hexagonal ZrNb<sub>4</sub>S<sub>8</sub> in #194 by r²SCAN -> ⟨V<sub>Bader</sub>⟩(Zr) 12.9 Å³, ⟨V<sub>Bader</sub>⟩(Nb) 13.4 Å³, ⟨V<sub>Bader</sub>⟩(S) 23.0 Å³
triclinic C<sub>26</sub>H<sub>34</sub>N<sub>8</sub>NiO<sub>6</sub>S<sub>2</sub> in #2 by r2SCAN+rVV10 -> energy separation to the next valence band of the same spin 0.44 eV, magnitude of the VBM offset between spin channels 0.34 eV
YFeAl4 in P21/m by r²SCAN -> average volume per atom 17.4 Å^3/atom
Rh2HfGe in I4/mmm by r²SCAN -> elastic tensor component C<sub>11</sub> 251 GPa, elastic tensor component C<sub>12</sub> 217 GPa, elastic tensor component C<sub>13</sub> 160 GPa, elastic tensor component C<sub>33</sub> 318 GPa, elastic tensor component C<sub>44</sub> 49.3 GPa, elastic tensor component C<sub>66</sub> 162 GPa
tetragonal HfCuGa<sub>5</sub> in #123 by r²SCAN -> bare plasma frequency ω<sub>pl</sub> 6.34 eV, v<sub>F</sub>,rms 9.67 ×10⁵ m/s, ρ<sub>0</sub> × λ 12.4 ×10⁻¹⁶ Ω m², minimum plasma frequency 5.89 eV, largest intraband plasma frequency 6.56 eV, ρλ along the most favorable axis 12.2 ×10⁻¹⁶ Ω m²
monoclinic Ca<sub>2</sub>AgGaN in #11 by r²SCAN -> per-atom electron population of the occupied Ag(4d) states 9.9, silver 4d band centre (filled states only, Fermi level at zero) -4.83 eV, per-atom electron population of the occupied Ga(4s) states 1.2, gallium 4s band centre (filled states only, Fermi level at zero) -6.13 eV, per-atom electron population of the occupied Ga(4p) states 2.0, gallium 4p band centre (filled states only, Fermi level at zero) -3.33 eV
tetragonal TaMnNi<sub>2</sub> in #123 by r²SCAN -> ⟨V<sub>Bader</sub>⟩(Ta) 13.3 Å³, ⟨V<sub>Bader</sub>⟩(Mn) 11.3 Å³, ⟨V<sub>Bader</sub>⟩(Ni) 12.7 Å³
orthorhombic V<sub>6</sub>AuAl<sub>5</sub> in #71 by r²SCAN -> calculated E<sub>g</sub> (with SOC) 0.00 eV
monoclinic KGaH<sub>3</sub>BP<sub>2</sub>O<sub>10</sub> in #15 by r²SCAN -> per-atom electron population of the occupied H(1s) states 0.4, barycentre of the filled part of the H 1s band referenced to the valence band edge E<sub>v</sub> -6.83 eV, per-atom electron population of the occupied B(2p) states 1.1, barycentre of the filled part of the B 2p band referenced to the valence band edge E<sub>v</sub> -6.40 eV, per-atom electron population of the occupied P(3p) states 1.1, barycentre of the filled part of the P 3p band referenced to the valence band edge E<sub>v</sub> -5.10 eV
La4PdAu in P4/mcc by r²SCAN (remark: metallic, and in good metals electrons carry most of the heat) -> ratio of bulk modulus to shear modulus 3.46, longitudinal wave speed c<sub>L</sub> 2.95 km/s, transverse acoustic velocity 1.35 km/s, average sound speed v<sub>avg</sub> 1.52 km/s, θ<sub>D</sub> 145 K, κ<sub>L</sub>,min 0.32 W m-1 K-1
orthorhombic Ba<sub>2</sub>CdS<sub>3</sub> in #62 by r2SCAN+rVV10 -> ratio of bulk modulus to shear modulus 1.82, longitudinal wave speed c<sub>L</sub> 4.14 km/s, transverse acoustic velocity 2.33 km/s, average sound speed v<sub>avg</sub> 2.59 km/s, θ<sub>D</sub> 255 K, κ<sub>L</sub>,min 0.53 W m-1 K-1
monoclinic Li<sub>2</sub>HfS<sub>3</sub> in #15 by r²SCAN -> average electron effective mass 0.45 m_0